Computed values

According to HSE06, the (11-20) Ga3P2Sb surface [P3m1] (7.9 Å slab) has an ionization potential of 5.33 eV. At the PBE level, the (11-20) SnMgN2 surface [P3m1] (6.9 Å slab) shows an ionization potential of 5.14 eV. At the PBEsol level, the (1 1 0) TiNaRbF6 surface [F-43m] (12.0 Å slab) shows an ionization potential of 8.32 eV. According to r²SCAN, Cd incorporated on the Mg sublattice (Cd_Mg) in a sheet of MgH2O2 (substitution level 1/7) has an ionization potential of 4.52 eV. At the PBEsol level, the (001) surface of rock-salt RbCl [Fm-3m] (6.5 Å film) shows an ionization potential of 6.04 eV. At the LDA level, the (0001) surface of SiSn [R-3m] (13.7 Å film, hydrogen-capped) shows an ionization potential of 4.67 eV. According to r²SCAN, a sheet of BN has an ionization potential of 6.03 eV. According to LDA, the (0001) Mo3NaS3 surface [P63/m] (4.4 Å slab) has an ionization potential of 4.46 eV. At the RPBE+D3(BJ) level, a sheet of Sb2S3 [C2/m] (2 layers) shows an ionization potential of 5.68 eV. At the PBE level, the (1 0 0) MgHg2STe2 surface [Imm2] (4.5 Å slab) shows an ionization potential of 5.23 eV. According to WC, the (0 1 0) GaIn2As2Sb surface [Imm2] (19.3 Å slab) has an ionization potential of 4.55 eV. Experiment gives SiO2 (amorphous) an ionisation energy of 9.4 eV. According to HSE06@PBE, the (0001) α-quartz SiO2 surface [P3221] (9.1 Å slab) has an ionization potential of 9.73 eV. At the PBE+D3(BJ) level, a two-dimensional crystal of BiSbSe3 [R3m] (3 ML) (remark: doubtful) shows an ionization potential of 5.25 eV. As measured, ZnSe (F-43m) has an ionisation energy of 6.7 eV (sum of band gap and electron affinity). At the LDA level, the (11-20) wurtzite ZnSe surface [P63mc] (4.0 Å slab) shows an ionization potential of 6.02 eV. At the HSE06@PBE level, the (1 0 0) rutile GeO2 surface [P42/mnm] (13.3 Å slab) shows an ionization potential of 9.73 eV. According to r²SCAN, the (101) surface of PaBr4 [I41/amd] (5.9 Å film) has an ionization potential of 5.51 eV. According to PBEsol, the (1 0 0) CuLiS2 surface [Pnnm] (8.8 Å slab) has an ionization potential of 5.79 eV. At the PBE+D3(BJ) level, a two-dimensional crystal of Bi2S3 [R-3m] (number of layers: 1) shows an ionization potential of 6.39 eV. According to vdW-DF-C09, a sheet of Mo2SeTe3 [Pmn21] (1 layer) (remark: doubtful) has an ionization potential of 4.85 eV. According to LDA, a (110)-oriented slab of InAs (thickness ≈ 9 Å) has an ionization potential of 5.07 eV. When the (110) surface of GaAs (F-43m) is measured, the ionisation energy is 5.5 eV (zinc blende, single crystal, (110) face, cleaved in UHV). At the r²SCAN level, the (1 1 0) cubic GaAs surface (22.0 Å slab) shows an ionization potential of 5.14 eV. According to PBE, the (0 1 0) Ge4S2SeTe surface [Cm] (4.0 Å slab) has an ionization potential of 5.06 eV. According to PBEsol, a two-dimensional crystal of PbZnCl6 has an ionization potential of 7.92 eV. According to HSE06@PBE, a two-dimensional crystal of Bi2Sb2S3Te3 (remark: doubtful) has an ionization potential of 6.35 eV.